First-principles data

Formula & Space group & System & Theory & Remark & Formation energy [eV] \\
\hline
K₂CdPbO₄ (potassium cadmium lead oxide) & P2/m, monoclinic & neutral K monovacancy (VK) (site 2 of 2), 32-atom cell, from the pure elements & r2SCAN+rVV10 & doubtful: it includes the strain energy of another functional's geometry & 3.69 \\
Ti₃WAl₂C₂ (titanium tungsten aluminum carbide) & P3m1, trigonal & neutral W on the Al site (WAl) (next to 6 Al and 6 Ti), 32-atom cell, from the pure elements & r2SCAN+SOC & - & 2.17 \\
Cs2PdI2Br4 & I4/mmm & neutral Cs vacancy, 36-atom cell, from the pure elements & PBEsol & - & 4.16 \\
La2Ag3InAl4 & P-4m2 & neutral Ag-on-La antisite, 30-atom cell, from the pure elements & PBEsol & - & 3.46 \\
ordered In₀.₈Al₀.₂P₀.₄Sb₀.₆ & P1, triclinic & neutral H interstitial defect (Hᵢ), 30-atom cell, from the pure elements & MACE-MPA-0 (machine-learned potential) & - & 0.47 \\
Mg-Cu-Zn compound MgCu₃Zn₉ & P1̄, triclinic & neutral Mg on the Cu site (MgCu) (next to 2 Cu and 8 Zn), 26-atom cell, from the pure elements & GAM & doubtful: it includes the strain energy of another functional's geometry & 1.33 \\
ordered In₀.₆Al₀.₄Sb & Cm, monoclinic & neutral In on the Al site (InAl) (site 1 of 2), 30-atom cell, from the pure elements & HSE06 & doubtful: it includes the strain energy of another functional's geometry & 0.02 \\
ordered Ba₀.₂₅Ca₀.₇₅Al₂ & Cm, monoclinic & neutral Al monovacancy (VAl) (site 1 of 6), 36-atom cell, from the pure elements & MACE-MPA-0 (machine-learned potential) & - & 1.03 \\
Y-Co-Al compound Y₃Co₂Al₉ & Immm, orthorhombic & neutral C interstitial defect (Cᵢ), 28-atom cell, from the pure elements & PBEsol & - & 0.12 \\
SrCuBiS₃ (strontium copper bismuth sulfide) & Cmcm, orthorhombic & neutral Cu on the Sr site (CuSr), 36-atom cell, from the pure elements & HSE06 & doubtful: it includes the strain energy of another functional's geometry & 5.52 \\
MgLa₂InN (magnesium lanthanum indium nitride) & P4/mmm, tetragonal & neutral Mg monovacancy (VMg), 30-atom cell, from the pure elements & PBEsol & - & 1.43 \\
Ba2SrAg & R3m & neutral Ba vacancy (3-fold site), 28-atom cell, from the pure elements & vdW-DF-cx & doubtful: it includes the strain energy of another functional's geometry & 1.55 \\
ordered W₀.₅Mo₀.₅ & Amm2, orthorhombic & neutral Mo on the W site (MoW) (site 3 of 3), 36-atom cell, Mo-rich & PBEsol & - & -0.01 \\
Sc-Zr-Zn compound ScZr₄Zn₅ & P4/mmm, tetragonal & neutral Zn on the Zr site (ZnZr) (site 2 of 2), 40-atom cell, from the pure elements & vdW-DF-cx & doubtful: it includes the strain energy of another functional's geometry & 0.55 \\
ordered Cd₀.₆Hg₀.₄Te & Cm, monoclinic & neutral Cd monovacancy (VCd) (site 2 of 3), 30-atom cell, from the pure elements & PBEsol & doubtful & 2.08 \\
HfTa₄Nb₂C₇ (hafnium tantalum niobium carbide) & P1̄, triclinic & neutral Nb monovacancy (VNb), 28-atom cell, from the pure elements & optB88-vdW & doubtful: it includes the strain energy of another functional's geometry & 4.31 \\
cadmium metatitanate (CdTiO₃) & Pmc2₁, orthorhombic & neutral O monovacancy (VO) (site 3 of 4), 40-atom cell, from the pure elements & r2SCAN & - & 4.80 \\
Tl₂PtCl₅Br & I4mm, tetragonal & neutral H interstitial defect (Hᵢ), 36-atom cell, from the pure elements & HSE06 & - & 0.43 \\
In3AlN4 & Pmn21 & neutral N vacancy (site 2 of 4), 32-atom cell, from the pure elements & r2SCAN & - & 2.66 \\
V-Au compound VAu & P4/nmm, tetragonal & neutral O interstitial defect (Oᵢ), 32-atom cell, from the pure elements & PBEsol & - & 1.80 \\
MgCd₂S₃ (magnesium cadmium sulfide) & Cm, monoclinic & neutral Cd monovacancy (VCd) (site 4 of 4), 36-atom cell, from the pure elements & r2SCAN & - & 4.79 \\
Ti₃VGe₄Si₄ & C2, monoclinic & neutral Si on the Ge site (Si_Ge) (next to 3 Ge, 2 Si, 2 Ti and 3 V), 36-atom cell, from the pure elements & LDA & doubtful: it includes the strain energy of another functional's geometry & -0.19 \\
La-Pt-Zn compound La₃Pt₂Zn₄ & C2/m, monoclinic & neutral O interstitial defect (Oᵢ), 27-atom cell, from the pure elements & r2SCAN & - & -4.31 \\
ordered InTe₀.₂₅Se₀.₃₇₅S₀.₃₇₅ & - & neutral In on the Se site (InSe) (site 2 of 3) in a sheet, 32-atom cell, from the pure elements & PET-OMat-S (machine-learned potential) & - & 2.15 \\